Task: estimate the transition-state theory on HSE06-D3(BJ)//r2SCAN+rVV10 with a ωB97M-V cluster correction result for the etch step (*Si)(*SiH)2SiH + HBr(g) → (*Si)(*SiH)2SiBr + H2(g) (HBr replacing H) on Si(110) surface with each topmost Si atom bonded to one H atom (in-plane cell area of 1.25 nm²) (remark: r2SCAN+rVV10 missed its lab check on barriers).
Answer: base-10 logarithm of the reaction rate in s⁻¹ per unoccupied site, starting from the gaseous reactant at 1 Torr and 25 °C -18.3, base-10 logarithm of the reaction rate in s⁻¹ per unoccupied site, starting from the gaseous reactant at 1 Torr and 250 °C -9.0, base-10 logarithm of the reaction rate in s⁻¹ per unoccupied site, starting from the gaseous reactant at 1 Torr and 600 °C -3.9 and common logarithm of the rate coefficient in s⁻¹ for crossing the barrier from the adsorbed state at 25 °C -10.6